With r2SCAN+U shifted to the HSE06 gap, we obtain for triclinic MgIn6WO12 (space group P-1, No. 2) a refractive index (589 nm, 42° from c) of 2.15, a refractive index for 589 nm light polarised at an angle of 29° to the b-axis of 2.24 and a RI at 589 nm (vibration direction 25° from a) of 2.26. With r2SCAN+rVV10 shifted to the HSE06 gap, we obtain for C22H18 (space group P-1) a RI at 589 nm (vibration direction 35° from a) of 1.70, a principal refractive index at 589 nm approximately along b* of 1.84 and a refractive index (589 nm, 20° from c) of 1.95. With r2SCAN shifted to the HSE06 gap, we obtain for rhombohedral NaScIn2F6 (space group R3m, No. 160) an ordinary-ray index of refraction at a wavelength of 589 nm of 1.86 and a real part of the refractive index for E ∥ c at 589 nm of 1.85. Calculations on monoclinic ZnC2H6 (space group P2_1/c, No. 14) with r2SCAN+rVV10 shifted to the HSE06 gap yield a RI at 589 nm (vibration direction 22° from a) of 1.68, a refractive index along the b axis at 589 nm of 1.76 and a refractive index (589 nm, 11° from c) of 1.77. Calculations on monoclinic In5Se5Cl (space group P2_1/m, No. 11) with r2SCAN+rVV10 shifted to the HSE06 gap yield a refractive index along the b axis at 589 nm of 3.28, a real part of the refractive index for E ∥ c at 589 nm of 3.36 and a refractive index at 589 nm normal to the bc plane of 3.62. Calculations on Cu2MgF6 (space group Pnnm) with r2SCAN shifted to the HSE06 gap yield a refractive index along the a axis at 589 nm of 1.48, a refractive index along the b axis at 589 nm of 1.51 and a real part of the refractive index for E ∥ c at 589 nm of 1.52. Calculations on monoclinic K2CeAu2Se4 (space group C2/m, No. 12) with r2SCAN+rVV10 shifted to the HSE06 gap yield an index of refraction at 589 nm for light polarized perpendicular to the ab-plane of 2.89, a refractive index along the b axis at 589 nm of 3.25 and a refractive index along the a axis at 589 nm of 3.44. With r2SCAN shifted to the HSE06 gap, we obtain for FeOSe (space group P21/c) a refractive index (589 nm, 45° from c) of 3.49, a RI at 589 nm (vibration direction 30° from a) of 3.95 and a refractive index along the b axis at 589 nm of 4.82. Calculations on monoclinic TlCl4 (space group C2/m, No. 12) with r2SCAN+rVV10 shifted to the HSE06 gap yield a refractive index (589 nm, 25° from c) of 1.85, a refractive index along the b axis at 589 nm of 1.86 and a RI at 589 nm (vibration direction 13° from a) of 1.94. With r2SCAN+U shifted to the HSE06 gap, we obtain for orthorhombic MgFe2O5 (space group Cmcm, No. 63) a refractive index along the a axis at 589 nm of 2.36, a refractive index along the b axis at 589 nm of 2.56 and a real part of the refractive index for E ∥ c at 589 nm of 2.29. With r2SCAN shifted to the HSE06 gap, we obtain for Ce4AuN4Br3 (space group Amm2) a refractive index along the a axis at 589 nm of 4.15, a refractive index along the b axis at 589 nm of 4.16 and a real part of the refractive index for E ∥ c at 589 nm of 3.97. Calculations on monoclinic Pb2MnPuO6 (space group C2/m, No. 12) with r2SCAN+U shifted to the HSE06 gap yield a refractive index (589 nm, 41° from c) of 2.36, a refractive index for 589 nm light polarised at an angle of 40° to the b-axis of 2.48 and a RI at 589 nm (vibration direction 18° from a) of 2.62. With r2SCAN+rVV10 shifted to the HSE06 gap, we obtain for C8H7NO4S (space group P-1) a RI at 589 nm (vibration direction 33° from a) of 1.56, a refractive index (589 nm, 33° from c) of 1.99 and a refractive index for 589 nm light polarised at an angle of 33° to the b-axis of 2.74. With r2SCAN+U shifted to the HSE06 gap, we obtain for triclinic manganese(III) carbonate (space group P-1, No. 2) a refractive index (589 nm, 28° from c) of 1.73, a principal refractive index at 589 nm approximately along b* of 1.82 and a RI at 589 nm (vibration direction 32° from a) of 2.22. Calculations on orthorhombic SrCa2ZnSe4 (space group Cmcm, No. 63) with r2SCAN+rVV10 shifted to the HSE06 gap yield a refractive index along the a axis at 589 nm of 2.46, a refractive index along the b axis at 589 nm of 2.45 and a real part of the refractive index for E ∥ c at 589 nm of 2.43. Calculations on Rb3YSc2Te6 (space group C2/m) with r2SCAN+rVV10 shifted to the HSE06 gap yield an index of refraction at 589 nm for light polarized perpendicular to the ab-plane of 2.64, a refractive index along the b axis at 589 nm of 3.04 and a refractive index along the a axis at 589 nm of 3.04.